DFT results

gas-phase ligand-exchange reaction TaH3Br2 + SiH4 → TaH4Br + SiH3Br / ωB97X-D3(BJ) / Ta-H distance (new bond in the first product) 1.76 Å / Ta-H Mayer bond order (new bond in the first product) 0.97 / Hirshfeld charge on the Ta in the first product 0.56 e / Si-Br distance (new bond in the second product) 2.21 Å / Si-Br Mayer bond order (new bond in the second product) 1.13 / Hirshfeld charge on the Si in the second product 0.31 e